DFT results

DFT-HSE06 predicts that CaMgAl2 (space group Fm-3m) has a calculated band gap of 0.00 eV.

r2SCAN+SOC gives HfZrMoN₃ (space group P-6m2) an energy of formation of -1.24 eV per atom.

DFT-PBEsol predicts that InGa₂BP₄ (space group Cm) has a calculated band gap of 0.59 eV.

optB86b-vdW predicts that PtSO4 (space group I-4) (remark: doubtful) has a hole mass (harmonic mean over directions) of 2.403 m_e.

DFT-PBEsol predicts that Zr₄GeC₂P (space group P-6m2) (remark: without LO-TO splitting) has a top optical phonon of 535 cm⁻¹.

DFT-r2SCAN predicts that NbPt₂ (space group Immm) has a density of states within about 0.2 eV of the Fermi level of 0.524 states/eV per atom, a mean Fermi velocity of 6.427 10⁵ m/s, a Drude plasma energy (mean over directions) of 6.340 eV and a resistivity times mean free path, ρλ (mean over directions) of 8.784 10⁻¹⁶ Ω m².

DFT-r2SCAN predicts that CGeSi₃ (space group R3m) has an energy of formation of 0.36 eV per atom.

DFT-r2SCAN predicts that Cs₂PtCl₂Br₂ (space group Pmm2) (-3% equibiaxial strain in (001)) has an energy relative to the unstrained cell of 5.616 meV/atom and a mean in-plane stress, positive in tension of -0.787 GPa.

SCAN predicts that MnSi₂ (space group Fm-3m) has an energy of formation of -0.02 eV per atom.

DFT-r2SCAN predicts that Pb4SeTe3 (space group P4/mmm) (-3% biaxial strain in the (110) plane) has a volume of 31.7 Å³ per atom.

r2SCAN+SOC gives LaAgGa₆ (space group P4/mmm) a volume of 19.8 Å³ per atom.

MACE-MPA-0 (machine-learned potential) gives BaCuBSe₃ (space group C2/m) a volume of 26.2 Å³ per atom.

DFT-PBEsol gives Mg₂YSbO₆ (space group R-3) an energy of formation of -2.56 eV per atom.

DFT-r2SCAN predicts that Li2Sc2STe3 (space group C2) (on the lattice of Li2In2STe3) has a mean distance to the nearest neighbour of 2.580 Å and a mean distance from the Sc site to its 4 nearest neighbours of 2.699 Å.

DFT-r2SCAN predicts that wurtz-stannite Ag₂CdSiS₄ (-1.2% equibiaxial strain in (010)) has a volume of 22.0 Å³ per atom.

DFT-PBEsol predicts that CsKPdICl3 (space group Pm) has a volume of 34.5 Å³ per atom.

MS1 gives BaPbWO6 (space group P312) a volume of 16.8 Å³ per atom.

DFT-HSE06 predicts that BaPtF₆ (space group R-3m) (remark: doubtful: it includes the strain energy of another functional's geometry) has an energy of formation of -2.55 eV per atom.

rev-vdW-DF2 predicts that Sn2SSe2Te (space group P3m1) has a density of states within about 0.2 eV of the Fermi level of 0.265 states/eV per atom, a shear modulus (Hill average) of 13.47 GPa, a Young's modulus (Hill average) of 35.41 GPa, an elastic constant C11 of 75.79 GPa, an elastic constant C12 of 29.62 GPa and an elastic constant C13 of 22.75 GPa.

MACE-MPA-0 (machine-learned potential) predicts that Na₃TaSe₄ (space group I-42m) has a volume of 32.7 Å³ per atom.

OFR2 predicts that MoN (space group Pnma) has a density of states within about 0.4 eV of the Fermi level of 0.407 states/eV per atom.

WC gives Zr2TiNbGe2 (space group P-4m2) a density of states within about 0.2 eV of the Fermi level of 0.619 states/eV per atom.

rigid-ion Morse (force field) gives Mg₄SiGeO₈ (space group F-43m) a transverse speed of sound in a polycrystal of 4.816 km/s and an elastic Debye temperature of 740.6 K.

Experiment gives unstrained NbPt (phase not stated) a band gap of 0 eV (a metal, no gap). HISS predicts that NbPt (space group P4/mmm) (constrained to the NbRh lattice) has a calculated band gap of 0.00 eV.